4H-carborundum, (Mg$_{\mathrm{Si}}$–Mg$_{\mathrm{Si}}$) defect complex, hexagonal and quasi-cubic Si sites, net spin 5 μB at charge +1 and 4 μB at charge 0, metastable configuration at charge 0
functional: DD-r2SCAN
remark: the spin is unsure
mass-weighted atomic displacement between the relaxed +1 and 0 charge states: 0.72 amu^½ Å
ΔR$_{max}$ between charge states +1 and 0: 0.06 Å

α-quartz germanium(IV) oxide, V$_{\mathrm{Ge}}$, net magnetization 1 μB (q = -3), 0 μB (q = -4)
functional: DFT-HSE06
remark: one charge is never the lowest (negative U); an unsure charge correction
mass-weighted atomic displacement between the relaxed -3 and -4 charge states: 9.98 amu^½ Å
ΔR$_{max}$ between charge states -3 and -4: 0.80 Å

cubic diindium trioxide, (N$_{\mathrm{O}}$–V$_{\mathrm{O}}$) defect complex, total magnetization (μB): 1 for q = +2, 0 for q = +1, metastable minimum for q = +2
functional: DFT-r2SCAN
remark: one charge is never the lowest (negative U)
mass-weighted atomic displacement between the relaxed +2 and +1 charge states: 2.41 amu^½ Å
ΔR$_{max}$ between charge states +2 and +1: 0.15 Å

interstitial H near the HfO$_{2}$/Si(001) interface, 7.9 Å into the Si from interface 2 (lower Si(001) face against HfO$_{2}$), q=+1 bonding 2 Si, q=-1 bonding 1 Si
functional: DFT-HSE06
remark: one site in one model; its depth differs with its charge; this method missed its lab check; includes rebonding
ΔQ between the relaxed geometries of charge states +1 and -1: 7.1 amu^½ Å